crystal	space group	case	functional	remark	result
NiAsP	Pca21, no. 29	(010)-oriented surface, 5.6 Å thick	r²SCAN	-	γ_surf 0.78 J m-2
β-silicon nitride	P63/m, no. 176	(0001)-oriented surface, 5.8 Å thick	PBE0@PBE	-	ionization potential (IP) 7.46 eV
LaNiC2 (lanthanum nickel carbide)	Amm2, no. 38	(010)-oriented surface, 6.9 Å thick	GGA-PBE	-	DOS near E_F (about ±0.2 eV) 0.565 states/eV per atom
B4PN3	P-43m, no. 215	neutral P vacancy, pure-element reservoirs, 64-atom supercell	DFT-LDA	doubtful: it includes the strain energy of another functional's geometry	E_f 4.00 eV